DFT results

Task: estimate the RPBE result for NbWO4 (space group Cmmm).
Answer: average DOS within approximately ±0.4 eV of the Fermi level 0.431 states/eV per atom

Q: What does GGA-PBE give for a Sn substitutional on Si in tetragonal tungsten disilicide (space group I4/mmm) (1/18 substitution)?
A: The average DOS within approximately ±0.4 eV of the Fermi level is 0.149 states/eV per atom.

Task: estimate the GGA-PBE result for CeNi2Ge2 (space group I4/mmm).
Answer: average DOS within approximately ±0.4 eV of the Fermi level 1.550 states/eV per atom

Task: estimate the GGA-PBEsol result for ordered InP0.75As0.25 (space group R-3m).
Answer: average DOS within approximately ±0.4 eV of the Fermi level 0.432 states/eV per atom

Q: What does r²SCAN give for a C substitutional on N (next to 4 Hf and 2 Zr) in ordered Hf0.5Zr0.5N (space group P-1) (1/16 substitution)?
A: The average DOS within approximately ±0.4 eV of the Fermi level is 0.299 states/eV per atom.

Task: estimate the r²SCAN result for Sc substituting for Y in C15 YIr2 (space group Fd-3m) (1 in 8).
Answer: average DOS within approximately ±0.4 eV of the Fermi level 0.730 states/eV per atom

Q: What does LDA give for a Ni substitutional on Ag in Li2AgIn (space group F-43m) (1/8 substitution)?
A: The average DOS within approximately ±0.4 eV of the Fermi level is 0.341 states/eV per atom.

Q: What does LDA give for a neutral Si vacancy (site 3 of 5) in Co3Ni2Si10 (space group C2/m) (cell size N_atoms = 45)?
A: The average DOS within approximately ±0.4 eV of the Fermi level is 0.299 states/eV per atom.

Q: What does r²SCAN give for a P substitutional on Se (next to 3 Pt) in SnPtSe4 (space group P-3m1) (25% P doping)?
A: The average DOS within approximately ±0.4 eV of the Fermi level is 0.277 states/eV per atom.

Task: estimate the GGA-PBE result for a Ge substitutional on Bi in CuAu-type NaBi (6.25% Ge doping).
Answer: average DOS within approximately ±0.4 eV of the Fermi level 0.377 states/eV per atom

Q: What does r2SCAN+SOC give for HfNbCN (space group R3m)?
A: The average DOS within approximately ±0.4 eV of the Fermi level is 0.309 states/eV per atom.

Task: estimate the RPBE+SOC result for Au4Ga2Sn4BiSb (space group P-42m) (remark: doubtful).
Answer: average DOS within approximately ±0.4 eV of the Fermi level 0.498 states/eV per atom